First-principles data

Q: What does r2SCAN give for Ca2Rh3ZnGa4 (P-4m2)?
A: The Fermi-level DOS projected onto Ca 3d orbitals (per eV per Ca atom) is 0.31, the Fermi-level DOS projected onto Rh 4d orbitals (per eV per Rh atom) is 0.54, the Fermi-level DOS projected onto Zn 3d orbitals (per eV per Zn atom) is 0.019, the Fermi-level DOS projected onto Ga 4s orbitals (per eV per Ga atom) is 0.076 and the Fermi-level DOS projected onto Ga 4p orbitals (per eV per Ga atom) is 0.45.

Task: estimate the r2SCAN result for CoNiPd (I4mm).
Answer: Fermi-level DOS projected onto Co 3d orbitals (per eV per Co atom) 0.90, Fermi-level DOS projected onto Ni 3d orbitals (per eV per Ni atom) 0.65 and Fermi-level DOS projected onto Pd 4d orbitals (per eV per Pd atom) 0.39

Task: estimate the r2SCAN result for NiPd2Cu (P4/mmm).
Answer: Fermi-level DOS projected onto Ni 3d orbitals (per eV per Ni atom) 1.27, Fermi-level DOS projected onto Pd 4d orbitals (per eV per Pd atom) 0.40 and Fermi-level DOS projected onto Cu 3d orbitals (per eV per Cu atom) 0.18

Q: What does r2SCAN+rVV10 give for Rb3Ce2ThSe6 (C2/m)?
A: The Fermi-level DOS projected onto Ce 5d orbitals (per eV per Ce atom) is 0.80, the Fermi-level DOS projected onto Ce 4f orbitals (per eV per Ce atom) is 2.32, the Fermi-level DOS projected onto Th 6d orbitals (per eV per Th atom) is 0.94, the Fermi-level DOS projected onto Th 5f orbitals (per eV per Th atom) is 0.27 and the Fermi-level DOS projected onto Se 4p orbitals (per eV per Se atom) is 0.045.